DFT results

TASK gives O5Rb4Te (I4) a calculated smallest vertical gap minus fundamental gap at the TASK level of 0.00 eV. TASK predicts that AgAsO2 (Pna2_1) has a calculated smallest vertical gap minus fundamental gap at the TASK level of 0.00 eV. TASK gives BeCdS2 (Pna2_1) a calculated smallest vertical gap minus fundamental gap at the TASK level of 0.00 eV. TASK gives As4GeSiZn2 (I-4) a calculated smallest vertical gap minus fundamental gap at the TASK level of 0.22 eV. TASK predicts that Cd4O5Zn (I-4) has a calculated smallest vertical gap minus fundamental gap at the TASK level of 0.00 eV. TASK gives wurtzite-stannite Cu2MgSe4Si a calculated smallest vertical gap minus fundamental gap at the TASK level of 0.00 eV. TASK predicts that ScInTe3 (R3m) has a calculated smallest vertical gap minus fundamental gap at the TASK level of 0.20 eV. TASK predicts that Ga2SnTe (I-42d) has a calculated smallest vertical gap minus fundamental gap at the TASK level of 0.00 eV. TASK predicts that CuHg2GaS4 (I-42m) has a calculated smallest vertical gap minus fundamental gap at the TASK level of 0.00 eV. TASK predicts that Al2CS (P-3m1) has a calculated smallest vertical gap minus fundamental gap at the TASK level of 0.65 eV. TASK gives AsCuIn2Te2 (I-4m2) a calculated smallest vertical gap minus fundamental gap at the TASK level of 0.00 eV. TASK gives SrAg2O2 (I41/amd) a calculated smallest vertical gap minus fundamental gap at the TASK level of 0.00 eV. TASK predicts that InS (Pnnm) has a calculated smallest vertical gap minus fundamental gap at the TASK level of 0.30 eV. TASK predicts that CdCu2S3SeSn (Cm) has a calculated smallest vertical gap minus fundamental gap at the TASK level of 0.00 eV. TASK predicts that Cs2Ag2HfS4 (C222) has a calculated smallest vertical gap minus fundamental gap at the TASK level of 0.46 eV. TASK gives CdS4Zn3 (I-42m) a calculated smallest vertical gap minus fundamental gap at the TASK level of 0.00 eV.